Calculated properties

We ran B3LYP-D4/C-PCM with 12 explicit outer waters on aqueous-phase [Cu(OH)3(H2O)]− (square planar, doublet) and found that its mean Cu–O(hydroxo) distance is 1.943 Å, its Cu–water bond distance (avg.) is 2.053 Å, its number of solute–outer water hydrogen bonds with the solute as donor is 3 and its count of accepted hydrogen bonds from outer-sphere water is 6.